Simulation summary

| formula | space group | case | method | remark | result |
|---|---|---|---|---|---|
| gaseous VO(OEt)3⁺ | - | doublet, cation of: triethoxooxovanadium | ωB97X-D3(BJ) | - | V Hirshfeld charge 0.66 e; q_Hirshfeld(terminal O on central V) -0.24 e; least positive Hirshfeld charge on one ethoxo ligand 0.06 e; most positive Hirshfeld charge on one ethoxo ligand 0.44 e; Hirshfeld spin density on V -0.03; integrated spin density on the monoatomic O ligand of the central V (Hirshfeld partitioning) 0.04 |
| regular Si-Si bond with added 2 F near the interface of SiO2 on Si0.75Ge0.25(001) strained to Si | - | d_int = 1.5 Å (in Si0.75Ge0.25, from interface #1) | HSE06 | one site in one model; this method missed its lab check | isotropic HFCC (73Ge) of the atom with the largest spin population, charge state +1 -104.9 MHz |
| gas-phase reaction AlMeCl2(PMe3) → AlMeCl2 + PMe3 | - | - | ωB97M-V//PBE0-D3(BJ) | this method missed its lab check | Gibbs energy change on reaction at 500 K and 1 bar 36 kJ mol⁻¹; Gibbs energy change on reaction at 700 K and 1 bar 1 kJ mol⁻¹ |
| wolfram (W) | Im-3m | ordered alloy formed by replacing 1 out of every 16 W atoms with Ga, W15Ga (Pm-3m), neutral cell, [100] uniaxial tension with lateral and shear stresses relaxed | r2SCAN | - | lateral strain in the [010] direction at 1% elongation -0.3 %; lateral strain in the [010] direction at 2.5% elongation -0.7 %; lateral strain in the [010] direction at 5% elongation -1.4 %; lateral strain in the [010] direction at 7.5% elongation -2.2 %; lateral strain in the [010] direction at 10% elongation -3.0 %; lateral strain in the [010] direction at 12.5% elongation -3.9 % |
| 3C-SiC:Se (F-43m, [Se] = 3.0×10²¹ cm⁻³, 6.25% of C sites) | - | periodic dopants in the neutral charge state, lattice vectors of the r2SCAN-relaxed undoped host, spin-orbit effects omitted | TASK on r²SCAN geometries | the same calculation in HSE06 missed its lab check | optical mass m_opt of the unperturbed host bands filled to the same electron concentration 0.434 m₀; unscreened plasma energy of the undoped host in the rigid-band approximation at the same electron concentration 4.39 eV |
| substitutional Li on the W site in amorphous W50Si20N30 | - | mean across local environments, one per site | RPBE on r²SCAN geometries | not checked against measurements; a learned potential made the glass; only 1 site gave a value; sites were chosen for an easy hop of the host's atom | excess activation energy of vacancy-mediated hopping over W's own (hop barrier difference less vacancy binding) -0.91 eV |
| metal-ferroelectric-metal stack of (001)-oriented P4mm PbZr0.5Ti0.5O3 and Pd(001) electrodes at zero bias | - | 16 cation planes thick, ending in (Zr,Ti)O2 below and PbO above, ordered alloy, fcc Pd strained to fit the film, single domain, polarized toward the top interface | PBEsol on r²SCAN+rVV10 geometries | not checked against measurements; sensitive to the k-mesh; sensitive to spin | out-of-plane E-field in the film (negative if depolarizing) 0.8 MV/cm |
| hydrogen-terminated Si0.5Ge0.5 (100) in the 2×1 reconstruction with singly capped dimer atoms | - | one impact of a neutral 25 eV Ar atom, 0° incidence, line of flight 0.67 Å from H located 1.4 Å above the top and 1.18 Å from Ge located at the top, surface temperature 0 K | r²SCAN molecular dynamics | not checked against measurements; a longer run might end differently; one trajectory, not a mean | relaxed depth of the retained Ar below the topmost host atom (negative if above) 2.5 Å; distance from the Ar that stays to the nearest Si atom (after relaxing) 2.53 Å; count of broken slab bonds among the remaining atoms after relaxation 0.00 |
| zircon-type ZrSiO4 | - | N_O–N_O pair, charge -1, spin 1/2, about C1 symmetry, nucleus: O with 1 Si at 1.62 Å and 2 Zr at 2.21 to 2.24 Å, 2.87 Å from the atom with the most spin | HSE06 | this charge is never the stable one | ¹⁷O principal hyperfine coupling constant (smallest in magnitude) -5.32 MHz; principal component of A(¹⁷O) with the second-largest magnitude -5.42 MHz; largest-magnitude principal value of the ¹⁷O hyperfine tensor -13.5 MHz; core-polarization contribution to the ¹⁷O isotropic hyperfine coupling constant 1.93 MHz |
| Ti(0001) with 3.4 Br per nm² on its terrace | - | etch step *TiBr2 + *Br → TiBr3(g) (the Ti is an adatom, and takes Br from the terrace), 1.19 nm² cell | r²SCAN+rVV10 | not checked against measurements; a higher saddle may lie on the way; r2SCAN+rVV10's magnetism here may be an artefact | activation barrier 0.14 eV; ETS − E_products(ads) 0.03 eV |
| amorphous indium zinc oxide with an atomic In:Zn ratio of 2:1 | - | In atom (bonded to 6 O; 3.05 Å from the defect) at interstitial H (charge -1; as H on metal; nearest metals In at 2.0 Å, In at 2.1 Å, In at 2.8 Å, In at 3.0 Å and Zn at 3.0 Å) | r2SCAN | not checked against measurements; a learned potential made the glass; usually not the lowest form at this charge; includes a lasting rearrangement of the glass; without the cell's charged background, about 0.2 eV higher per unit of positive charge; with the core hole its sign may differ | In 1s binding energy shift in the initial-state approximation, relative to the In mean in the pristine film 0.24 eV; initial-state In 1s core-level binding energy shift relative to the same atom in the defect-free structure 0.15 eV |
| amorphous In-Ga oxide (In:Ga = 1:2) | - | Ga atom (bonded to 4 O; 2.83 Å from the defect) at an O vacancy with one H 3.4 Å away (charge +1; as H on metal; the missing O was bonded to 1 In and 3 Ga; the metals nearest to the vacant site are Ga at 1.8 Å, Ga at 2.0 Å, Ga at 2.2 Å, In at 2.7 Å and Ga at 3.3 Å) | HSE06 on r²SCAN geometries | such values missed their lab check; a learned potential made the glass | quadrupole interaction constant C_Q of the ⁷¹Ga nucleus 30.4 MHz |
| reaction Rh(Me-amd)(CO)2* → Rh(Me-amd)(CO)* + CO* on Rh(111) precovered with 11.4 Al per nm² | - | 1.57 nm² cell, Me-amd: N,N'-dimethylacetamidinate | harmonic transition-state theory on rev-vdW-DF2 | this method missed its lab check on clean surfaces' barriers; the layer has a lower arrangement that the search missed; the barrier may be far too high, as the path may not begin at the reactant's lowest pose; the surface itself rearranges; the search may have missed a lower arrangement of the layer; only an estimate, as no saddle converged; may be too fast, as any rise to the separated fragments isn't counted | log₁₀ of the surface reaction probability per collision from the gas phase at 300 °C 0.0 |
| 4H-carborundum | - | Cl_C–F_i pair, C(k) site, total magnetization 0 μ_B (q = +2) and 1 μ_B (q = +1) | HSE06 | - | (+1/+2) double donor level above the valence band 2.27 eV; (+1/+2) double donor level below the conduction band 0.87 eV |
| Si(111):Cl with one Cl per top Si | - | etch step F2(g) → F (on its neighbour Si) + F (on the site's own Si), with the surface's Si-Si and Si-Si (the named bond) parted, and Si-Cl formed (the first reaction of F2 near the Si-Si back bond of (*Si)2SiCl2; once the site has reacted with 1 Cl2), 1.15 nm² surface cell | r²SCAN+rVV10 | this method missed its lab check on barriers; a structure isn't fully relaxed; an adsorbed atom starts beneath the surface; another bond may react more easily; includes the strain of a crowded layer | activation energy from the adsorbed state 0.49 eV; apparent activation barrier relative to the separated reactants 0.36 eV; reverse reaction barrier 8.04 eV; largest cumulative energy rise between any state and a later one on the reaction pathway 0.49 eV |
| cubic magnesium monoxide (MgO) | Fm-3m | Na_Mg–V_O pair, charge 0, spin 1/2, about C4v symmetry, nucleus: O with 6 Mg at 2.09 to 2.14 Å, 3.67 Å from the atom with the most spin, mean of 4 alike | HSE06 | - | isotropic ¹⁷O HFCC -16.0 MHz; ¹⁷O anisotropic hfi parameter (A∥ − a)/2 -2.96 MHz; site spin magnetisation (Voronoi-cell integration) 0.020 electrons; s-orbital spin population in the atom's PAW sphere 0.002 electrons; l = 1 component of the spin population in the atom's PAW sphere 0.013 electrons |
| rutile tin(IV) oxide | - | Cd_Sn center, charge 0, spin 1, about D2h symmetry, nucleus: Sn with 6 O at 2.05 to 2.07 Å, 2.05 Å from the atom with the most spin, mean of 8 alike | r²SCAN on HSE06 geometries | the isotropic part lacks core polarization | a_iso(¹¹⁹Sn) 73.9 MHz; anisotropic ¹¹⁹Sn hyperfine coupling constant b (A∥ = a + 2b) -1.21 MHz |
| As2Se3 in non-crystalline form | - | reaction Se-Se + HCl → Se-Cl + H-Se of one molecule with one Se-Se bond, at one 2.35 Å bond picked as typical, with the attacked Se bonded to 1 Se and 1 As, and the leaving Se to 1 Se and 1 As at an angle of 103° to the bond, before the molecule comes | r²SCAN+rVV10 | a learned potential made the glass | attacked-Se Bader charge -0.16 e; QTAIM charge of the leaving Se atom -0.16 e |
| Si3H8(a) → SiH3SiHSiH3(a) + H(a) on Si-terminated Mo3Si(110) predosed to a coverage of 8.9 Cl atoms/nm² | - | surface cell area 1.35 nm² | harmonic transition-state theory on r²SCAN+rVV10//rev-vdW-DF2 | the same calculation in rev-vdW-DF2 missed its lab check on clean surfaces' barriers; the layer rearranges into a higher form than its reference, and a lower one may exist; the saddle has no imaginary mode on a rigid slab; the barrier may be too low, as DFT didn't follow the whole path; the saddle is mainly another motion than the bond's breaking | log₁₀(k_−1/s⁻¹), reverse step, per site with θ = 1 for each reacting adsorbate, T = 300 °C -5.6 |
| ZnTe | F-43m | P on Te's site, charge -1, no free-carrier scattering, 1e20 defects/cm³ | HSE06 (partly with r²SCAN force constants) + T-matrix and Boltzmann transport | the same calculation in r2SCAN missed its lab check on dopants that give free carriers; the defect's scattering is probably a little low | avg. phonon-defect relaxation rate 1/τ_def (f = 0.5 THz) 0.067 ns⁻¹; avg. phonon-defect relaxation rate 1/τ_def (f = 1 THz) 1.4 ns⁻¹; avg. phonon-defect relaxation rate 1/τ_def (f = 1.5 THz) 12 ns⁻¹; avg. phonon-defect relaxation rate 1/τ_def (f = 2 THz) 51 ns⁻¹ |
| O vacancy in amorphous In–Si–Zn–O with a cation ratio In:Si:Zn of 3:1:2 | - | Fermi level at the conduction band edge, relative to ½O2 | HISS | a learned potential made the glass; not checked against measurements | site-to-site standard deviation of the formation energy in charge state +2 0.69 eV |
| bond scission RuF5* → RuF4* + F* on Ru/Si-terminated CsCl-structure RuSi(110) bearing 3.1 coadsorbed N(CH3)2 per nm² | - | surface cell area 0.97 nm² | rev-vdW-DF2 | this method missed its lab check on clean surfaces' barriers; the saddle has no imaginary mode on a rigid slab | ETS relative to the gas-phase reactant -4.31 eV |
| tantalum-doped anatase TiO2 (I41/amd), 6.25% Ti-site substitution, 1.8×10²¹ cm⁻³ | - | periodic dopants in the neutral charge state, lattice vectors of the r2SCAN-relaxed undoped host, spin-orbit effects omitted | r2SCAN | not checked against measurements | impurity scattering potential for electrons (rms matrix element times cell volume) at q = 0.66 Å⁻¹ and 0.12 eV from the conduction band edge 2 eV Å³ |
| dissociation of adsorbed Mo((CH3)3CN)2Cl2 into Mo((CH3)3CN)Cl2* plus (CH3)3CN* on molybdenum ((110) facet) preloaded with 11.4 Si per square nanometre | - | surface cell area 1.75 nm² | harmonic transition-state theory on rev-vdW-DF2 | this method missed its lab check on clean surfaces' barriers; the barrier may be too high, as the path starts above the reactants' lowest state; the surface itself rearranges; may be too fast, as any rise to the separated fragments isn't counted | log₁₀ of the surface reaction probability per collision from the gas phase at 300 °C 0.0 |